DFT results

B3 aluminum phosphide, +1.6% uniaxial strain parallel to [001] / GGA-PBEsol / reciprocal of the direction-averaged inverse hole effective mass: 0.341 m0 / isotropic shear modulus μ (Hill approximation): 45.90 GPa / VRH-averaged elastic modulus E: 116.7 GPa / strain energy E<sub>s</sub>: 1.380 meV atom⁻¹ / uniaxial tensile stress (negative in compression): 1.386 GPa
smithsonite (zinc carbonate) / mBJ / reciprocal of the direction-averaged inverse hole effective mass: 1.971 m0